crystal	space group	system	method	remark	top zone-centre optical mode [cm⁻¹]
rhombohedral Ga₇P₃As₃Sb	R3m	uniaxial strain ∥ [0001]: +1.2%	MACE-MPA-0 (machine-learned potential)	without LO-TO splitting	349
tetragonal Mo₂RuNi	I4/mmm	-	MACE-MPA-0 (machine-learned potential)	without LO-TO splitting	194
In4GaAs4Sb	R3m	-	DFT (r2SCAN)	without LO-TO splitting	249
tetragonal PtSO₄	I4̄	-	MACE-MPA-0 (machine-learned potential)	without LO-TO splitting	921
LaAgSb	P-6m2	-	DFT (r2SCAN)	without LO-TO splitting	183
triclinic AlPSSe₃	P1	-	MACE-MPA-0+D3(BJ) (machine-learned potential)	without LO-TO splitting	458
orthorhombic TaPd₂	Cmcm	ε_biax = +1.6% in the (001) plane	HISS+SOC	doubtful; without LO-TO splitting	221
TaNbRu	I4mm	-	DFT (r2SCAN)	without LO-TO splitting	247